Task: estimate the PBEsol result for Si with 1 As and 1 Sb added and 3 host atom(s) removed (charge state −1, configuration 360905).
Answer: energy relative to the starting structure -0.48 eV